Computed values

We ran r2SCAN on hexagonal HfNiSi (space group P-62m) and found that its theoretical density is 10.16 g/cm^3, its energy above the convex hull of competing phases is 74 meV/atom, its crystal binding energy relative to isolated atoms is 6.07 eV atom⁻¹ and its total density of states (TDOS) at EF is 0.46 per eV per atom.

When rhombohedral Ca5Sm2Rh (space group R-3m) (no spin) is calculated with r2SCAN, the theoretical density is 3.24 g/cm^3 and the total density of states (TDOS) at EF is 1.059 per eV per atom.

We ran r2SCAN+U on monoclinic Sr2OsMoO6 (space group P2_1/c) and found that its theoretical density is 7.29 g/cm^3 and its energy above the convex hull of competing phases is 64 meV/atom.

When rhombohedral MgIn2S4 (magnesium indium sulfide) (space group R-3m) is calculated with r2SCAN+rVV10, the theoretical density is 4.27 g/cm^3, the energy above the convex hull of competing phases is 60 meV/atom and the crystal binding energy relative to isolated atoms is 3.77 eV atom⁻¹. When MgIn2S4 (spinel, Fd-3m) is measured, the density is 4.132 g/cm³ (X-ray density).

We ran r2SCAN+rVV10 on tetragonal NH4ZnF3 (space group P-4m2) and found that its theoretical density is 3.42 g/cm^3, its energy above the convex hull of competing phases is -11 meV/atom and its crystal binding energy relative to isolated atoms is 3.59 eV atom⁻¹.

When orthorhombic NaCuO2 (sodium cuprate(III)) (space group Cmcm) is calculated with r2SCAN+U, the theoretical density is 4.32 g/cm^3 and the energy above the convex hull of competing phases is 18 meV/atom.

When rhombohedral In2SbTe (space group R-3m) is calculated with r2SCAN+rVV10, the theoretical density is 6.97 g/cm^3, the energy above the convex hull of competing phases is 67 meV/atom, the crystal binding energy relative to isolated atoms is 2.90 eV atom⁻¹ and the total density of states (TDOS) at EF is 0.24 per eV per atom.

We ran HSE06+D3 on LiInCl2 (space group I4/mcm) and found that its theoretical density is 3.70 g/cm^3 and its energy above the convex hull of competing phases is 40 meV/atom.